Compound & Symmetry & System & Functional & Remark & Isotropic ²⁹Si hyperfine coupling a [MHz] & Axial ²⁹Si hyperfine coupling b (A∥ = a + 2b) [MHz] \\
\hline
c-Si & - & Pt–Sn complex ($\mathrm{Pt_{Si}}$–$\mathrm{Sn_{Si}}$), charge -1, spin 1/2, about C1 symmetry, nucleus: Si with 1 Pt at 2.31 Å and 3 Si at 2.32 to 2.38 Å, 2.31 Å from the atom with the most spin & PBEsol on HSE06 geometries & not a gapped ground state in this method; sensitive to the k-mesh; rough, as it's sensitive to the k-mesh; the isotropic part lacks core polarization & -24.0 & -6.57 \\
4H-SiC & - & F–Ti complex ($\mathrm{F_{C}}$–$\mathrm{Ti_{Si}}$), 4H polytype, charge 0, spin 1/2, on the hexagonal site of Si and the quasi-cubic site of C, about Cs symmetry, nucleus: Si with 4 C at 1.86 to 1.91 Å, 3.09 Å from the atom with the most spin, mean of 2 alike & PBEsol on HSE06 geometries & the isotropic part lacks core polarization & -8.66 & 0.37 \\
beta-Si$_3$N$_4$ & - & interstitial Ir ($\mathrm{Ir_{i}}$), charge +2, spin 1/2, about Ci symmetry, nucleus: Si with 4 N at 1.71 to 1.78 Å, 2.8 Å from the atom with the most spin, mean of 2 alike & HSE06 hybrid DFT & the isotropic part lacks core polarization & -0.52 & -0.65 \\
zinc-blende SiGe & F-43m & P on Ge's site next to Sb on Si's site, an ordered alloy, charge +1, spin 1/2, about C3v symmetry, nucleus: Si with 4 Ge at 2.40 Å, 5.83 Å from the atom with the most spin, mean of 3 alike & DD-PBE0 on HSE06 geometries & the isotropic part lacks core polarization & -24.8 & -1.08 \\
sinoite (Si$_2$N$_2$O) & - & Sc incorporated on the Si sublattice ($\mathrm{Sc_{Si}}$), charge +1, spin 1, about C1 symmetry, nucleus: Si with 1 O at 1.61 Å and 3 N at 1.70 to 1.73 Å, 3.36 Å from the atom with the most spin & DD-PBE0 on HSE06 geometries & the isotropic part lacks core polarization & 14.4 & 0.24 \\
α-quartz SiO$_2$ & P3$_2$21 & S–vacancy complex ($\mathrm{S_{O}}$–$\mathrm{V_{Si}}$), charge +1, spin 1/2, about C1 symmetry, nucleus: Si with 4 O at 1.59 to 1.66 Å, 2.91 Å from the atom with the most spin & HSE06 hybrid DFT & this charge is never the stable one; the isotropic part lacks core polarization & -7.98 & -0.89 \\